Simulation summary

- iridium adatom on ruthenium (0001): r²SCAN+rVV10 distance to the nearest Ru atom (at its lowest site) 2.41 Å, height above the clean surface's outermost atom (at its lowest site) 1.76 Å, Bader charge (at its lowest site) -0.35 e, magnitude of its Hirshfeld spin moment (at its lowest site) 0.00 μB, energy in the hcp hollow less that in the fcc hollow -0.394 eV